[r2SCAN+rVV10] CuZn(110) in contact with TiO2(101) (anatase structure): film–substrate separation = 1.96 Å
[r2SCAN+rVV10] Re(0001) in contact with ZrSiO4(100) (zircon structure): film–substrate separation = 2.08 Å